DFT results

crystal & symmetry & system & functional & remark & E$_{vac}$ − E$_F$ [eV] \\
\hline
BiAsSe3 & - & neutral As-on-Se antisite (next to 3 As and 3 Bi) in a sheet, 45-atom cell & DFT (r2SCAN) & - & 5.83 \\
ZnCu$_5$Au$_4$ & - & slab model of the (100) surface, around 13 Å in thickness, indices relative to the ordered structure's axes, outermost Au exchanged for Ag & hybrid DFT (HSE06) & - & 4.22 \\
orthorhombic Pd$_2$Ta & Immm & (010) slab, 9.6 Å thick film & hybrid DFT (HSE06) & - & 4.42 \\
hexagonal TiZr$_2$N & P6$_3$/mmc & (11$\bar{2}$0) slab, 4.8 Å thick film & HISS & - & 3.01 \\
orthorhombic PdIrHf$_2$ & Cmcm & (010) slab, 9.6 Å thick film & N12 & - & 3.48 \\
trigonal Nb$_2$Ta$_2$CN & P3m1 & (11$\bar{2}$0) slab, 6.2 Å thick film & DFT (r2SCAN) & - & 3.44 \\
tetragonal RuY$_2$Ca & P4/mmm & (110) slab, 7.2 Å thick film & hybrid DFT (HSE06) & - & 3.20 \\
hexagonal InRh$_2$Ba & P6$_3$/mmc & (10$\bar{1}$0) slab, 12.0 Å thick film & BEEF-vdW & - & 3.33 \\
B2 ScPt & Pm-3m & (110) surface, 13.8 Å film & HSE12 & - & 3.64 \\
tetragonal Y$_2$MgSe$_3$ & I4/mmm & (001) slab, 8.6 Å thick film & mBEEF & - & 2.22 \\
Co$_4$Fe$_2$CGe$_2$ & - & slab model of the (101) surface, around 12 Å thick, {111} surface in the parent cubic setting, substitutional Pt on the outermost Co sites & DFT (PBEsol) & - & 5.40 \\
rhombohedral CuAg$_2$Co & R3m & (11$\bar{2}$0) slab, 4.1 Å thick film & DFT (PBEsol) & - & 4.43 \\
V5S4 & I4/m & (101) surface, 11.8 Å film & HISS & - & 3.78 \\
cubic AlNiRuMg & F$\bar{4}$3m & (110) slab, 16.8 Å thick film & DFT (r2SCAN) & - & 4.39 \\
hexagonal Mg$_2$Si & P$\bar{6}$2m & (10$\bar{1}$0) slab, 18.2 Å thick film & DFT (LDA) & - & 3.87 \\
cubic In$_2$Pd & Fm$\bar{3}$m & (111) slab, 14.7 Å thick film & r2SCAN+D3(BJ) & - & 4.17 \\
orthorhombic Mo$_2$WTa$_2$ & Fmm2 & (010) slab, 9.1 Å thick film & DFT (r2SCAN) & - & 4.74 \\
monoclinic Ni$_2$Sc$_2$Si & C2/c & (010) slab, 10.0 Å thick film & hybrid DFT (HSE06) & - & 3.73 \\
orthorhombic Ga$_4$IrCa & Pmma & (001) slab, 13.8 Å thick film & DFT (PBEsol) & - & 3.39 \\
monoclinic NiPd$_3$Fe$_2$ & C2/m & (100) slab, 15.8 Å thick film & hybrid DFT (HSE06) & doubtful & 4.22 \\
Ti3W2Zn & - & (110) film, about 9 Å thick, with Hf for the outermost Ti & HSEsol & - & 4.61 \\
tetragonal MoW$_2$Ge$_3$Si$_3$ & I4mm & (110) slab, 9.2 Å thick film & DFT (PBEsol) & - & 4.43 \\
trigonal SnB$_2$O$_3$F$_2$ & P31m & nanosheet, N = 3 layers & optB88-vdW & doubtful & 10.22 \\
hexagonal Zn$_5$Au & P$\bar{6}$2m & (10$\bar{1}$0) slab, 4.1 Å thick film & hybrid DFT (HSE06) & - & 3.91 \\
tetragonal ordered Hf$_{0.5}$Zr$_{0.5}$Ag & P4mm & (110) slab, 4.8 Å thick film & WC & - & 3.81 \\
Pt$_3$VS$_2$Se$_6$ & - & nanosheet & DFT (PBEsol) & - & 4.92 \\
Sn$_3$NiRu$_2$Sc$_3$ & - & slab model of the (10$\bar{1}$0) surface, around 13 Å in thickness, indices relative to the ordered structure's axes, outermost Sc exchanged for Lu & DFT (PBEsol) & - & 3.77 \\
HgSb2 & I41/amd & (110) surface, 6.2 Å film & DFT (PBEsol) & - & 4.55 \\
CoMnS3 & P21/m & (010) surface, 9.8 Å film & WC & doubtful & 5.25 \\
hexagonal AlAgY & P$\bar{6}$2m & (10$\bar{1}$0) slab, 6.2 Å thick film & r2SCAN+SOC & - & 3.02 \\
monoclinic ZnNiRh$_4$ & C2/m & (010) slab, 11.8 Å thick film & r2SCAN+rVV10 & - & 4.33 \\
triclinic Bi$_5$InMg$_6$ & P$\bar{1}$ & (010) slab, 19.6 Å thick film & vdW-DF-cx & - & 3.79 \\